DFT results

| crystal | case | theory | remark | initial-state chemical shift of the Zn 1s binding energy from its mean in the defect-free film [eV] | initial-state Zn 1s core-level binding energy shift relative to the same atom in the defect-free structure [eV] |
|---|---|---|---|---|---|
| amorphous phase of In-Ga-Zn-O with 1:2:1 cation stoichiometry | Zn atom (bonded to 4 O and 1 H; to 6 O without the defect; 2.05 Å from the defect) at an O vacancy holding two H (charge 0; as two H on metals; the missing O was bonded to 2 Ga and 1 Zn; nearest metals Ga at 1.7 Å, Zn at 2.6 Å, Ga at 2.6 Å, Ga at 3.1 Å and Ga at 3.1 Å) | DFT (r2SCAN) | not checked against measurements; a learned potential made the glass; includes a lasting rearrangement of the glass; with the core hole its sign may differ | 0.15 | 0.14 |
| non-crystalline In-Zn oxide of metal composition In:Zn = 1:3 | Zn atom (bonded to 4 O; 3.66 Å from the defect) at an O vacancy holding one H (charge -1; as H on metal; the missing O was bonded to 1 In and 3 Zn; nearest metals Zn at 1.5 Å, Zn at 1.9 Å, In at 2.2 Å, Zn at 2.7 Å and Zn at 2.9 Å) | DFT (r2SCAN) | not checked against measurements; a learned potential made the glass; it may ionize in a larger cell; metals trap two of the electrons, and in HSE06 such forms are almost never as stable as charge +1; without the cell's charged background, about 0.2 eV higher per unit of positive charge; with the core hole its sign may differ | 0.18 | 0.04 |
| non-crystalline In-Zn oxide of metal composition In:Zn = 1:2 | Zn atom (bonded to 4 O; 3.99 Å from the defect) at interstitial H (charge +1; as a hydroxyl; nearest metals In at 2.5 Å, In at 2.5 Å, In at 2.6 Å, In at 2.7 Å and In at 3.5 Å) | DFT (r2SCAN) | not checked against measurements; a learned potential made the glass; includes a lasting rearrangement of the glass; without the cell's charged background, about 0.2 eV higher per unit of positive charge; with the core hole its sign may differ | 0.14 | 0.03 |
| non-crystalline In-Zn oxide of metal composition In:Zn = 1:5 | Zn atom (bonded to 4 O; 3.50 Å from the defect) at an O vacancy (charge +2; the missing O was bonded to 2 In and 2 Zn; nearest metals In at 2.2 Å, Zn at 2.2 Å, In at 2.4 Å, Zn at 2.5 Å and Zn at 3.2 Å) | DFT (r2SCAN) | not checked against measurements; a learned potential made the glass; the structure isn't a minimum in HSE06; without the cell's charged background, about 0.2 eV higher per unit of positive charge; with the core hole its sign may differ | -0.02 | 0.23 |
| non-crystalline Ga-Zn oxide of metal composition Ga:Zn = 1:2 | Zn atom (with a share of the trapped electrons; neighbours O at 2.01 and 2.05 Å; nearest metal Zn at 2.43 Å; 2.66 Å from the defect) at interstitial H (charge -1; as a hydroxyl; nearest metals Ga at 2.5 Å, Zn at 2.6 Å, Ga at 2.7 Å, Zn at 2.7 Å and Zn at 2.7 Å) | DFT (r2SCAN) | not checked against measurements; a learned potential made the glass; metals trap two of the electrons, and in HSE06 such forms are almost never as stable as charge +1; without the cell's charged background, about 0.2 eV higher per unit of positive charge; with the core hole its sign may differ | 0.52 | 0.45 |
| non-crystalline Ga-Zn oxide of metal composition Ga:Zn = 2:1 | Zn atom (bonded to 4 O; 3.86 Å from the defect) at interstitial H (charge -1; as H on metal; nearest metals Ga at 1.5 Å, Ga at 3.3 Å, Zn at 3.3 Å, Ga at 3.3 Å and Ga at 3.4 Å) | DFT (r2SCAN) | not checked against measurements; a learned potential made the glass; usually not the lowest form at this charge; includes a lasting rearrangement of the glass; without the cell's charged background, about 0.2 eV higher per unit of positive charge; with the core hole its sign may differ | -0.34 | 0.00 |
| non-crystalline In-Zn oxide of metal composition In:Zn = 1:1 | Zn atom (bonded to 4 O; 2.74 Å from the defect) at interstitial H (charge -1; as a hydroxyl; nearest metals Zn at 2.3 Å, In at 2.5 Å, Zn at 2.5 Å, Zn at 2.7 Å and In at 3.0 Å) | DFT (r2SCAN) | not checked against measurements; a learned potential made the glass; it may ionize in a larger cell; metals trap two of the electrons, and in HSE06 such forms are almost never as stable as charge +1; includes a lasting rearrangement of the glass; without the cell's charged background, about 0.2 eV higher per unit of positive charge; with the core hole its sign may differ | 0.18 | 0.03 |
| amorphous Ga-Zn oxide (Ga:Zn = 1:5) | Zn atom (bonded to 4 O; 3.78 Å from the defect) (the higher in shift of 2 such) at an O vacancy (charge +2; the missing O was bonded to 1 Ga and 2 Zn; nearest metals Zn at 2.0 Å, Zn at 2.7 Å, Ga at 2.7 Å, Zn at 2.8 Å and Zn at 3.0 Å) | DFT (r2SCAN) | not checked against measurements; a learned potential made the glass; includes a lasting rearrangement of the glass; without the cell's charged background, about 0.2 eV higher per unit of positive charge; with the core hole its sign may differ | 0.27 | -0.14 |
| amorphous Ga-Zn oxide (Ga:Zn = 1:1) | Zn atom (bonded to 5 O; 2.56 Å from the defect) at interstitial H (charge +1; as a hydroxyl; nearest metals Ga at 2.4 Å, Zn at 2.6 Å, Zn at 2.6 Å, Ga at 2.6 Å and Zn at 2.7 Å) | DFT (r2SCAN) | not checked against measurements; a learned potential made the glass; without the cell's charged background, about 0.2 eV higher per unit of positive charge; with the core hole its sign may differ | 0.25 | 0.11 |
| amorphous phase of In-Ga-Zn-O with 2:3:1 cation stoichiometry | Zn atom (bonded to 4 O; 3.07 Å from the defect) at an O vacancy (charge 0; the missing O was bonded to 2 In and 1 Ga; nearest metals Ga at 1.5 Å, In at 1.7 Å, In at 2.5 Å, Ga at 2.8 Å and Zn at 3.1 Å) | DFT (r2SCAN) | not checked against measurements; a learned potential made the glass; with the core hole its sign may differ | 0.37 | 0.23 |
| amorphous-phase InGaZnO4 | Zn atom (bonded to 5 O; 3.68 Å from the defect) at an O vacancy with one H 2.4 Å away (charge -1; as H on metal; the missing O was bonded to 3 In and 1 Ga; the metals nearest to the vacant site are Ga at 1.4 Å, In at 1.9 Å, In at 2.1 Å, In at 2.5 Å and Ga at 3.4 Å) | DFT (r2SCAN) | not checked against measurements; a learned potential made the glass; it may ionize in a larger cell; metals trap two of the electrons, and in HSE06 such forms are almost never as stable as charge +1; without the cell's charged background, about 0.2 eV higher per unit of positive charge; with the core hole its sign may differ | -0.03 | 0.05 |
| amorphous phase of In-Ga-Zn-O with 1:3:2 cation stoichiometry | Zn atom (bonded to 4 O and 1 H; to 5 O without the defect; 1.96 Å from the defect) at interstitial H (charge -1; as H on metal; nearest metals In at 1.9 Å, Ga at 1.9 Å, Zn at 2.0 Å, Ga at 3.1 Å and Ga at 3.3 Å) | DFT (r2SCAN) | not checked against measurements; a learned potential made the glass; usually not the lowest form at this charge; without the cell's charged background, about 0.2 eV higher per unit of positive charge; with the core hole its sign may differ | 0.30 | -0.07 |
| amorphous In-Zn oxide (In:Zn = 2:1) | Zn atom (bonded to 4 O; 3.70 Å from the defect) at an O vacancy holding one H (charge -1; as H on metal; the missing O was bonded to 4 In; nearest metals In at 1.7 Å, In at 2.4 Å, In at 2.5 Å, In at 2.5 Å and Zn at 2.8 Å) | DFT (r2SCAN) | not checked against measurements; a learned potential made the glass; it may ionize in a larger cell; metals trap two of the electrons, and in HSE06 such forms are almost never as stable as charge +1; includes a lasting rearrangement of the glass; without the cell's charged background, about 0.2 eV higher per unit of positive charge; with the core hole its sign may differ | -0.43 | 0.04 |
| amorphous phase of In-Ga-Zn-O with 1:3:6 cation stoichiometry | Zn atom (bonded to 4 O; 2.57 Å from the defect) at interstitial H (charge -1; as a hydroxyl; nearest metals Zn at 2.6 Å, Zn at 2.6 Å, Zn at 2.6 Å, Ga at 2.6 Å and Zn at 2.8 Å) | DFT (r2SCAN) | not checked against measurements; a learned potential made the glass; it may ionize in a larger cell; metals trap two of the electrons, and in HSE06 such forms are almost never as stable as charge +1; includes a lasting rearrangement of the glass; without the cell's charged background, about 0.2 eV higher per unit of positive charge; with the core hole its sign may differ | 0.51 | 0.05 |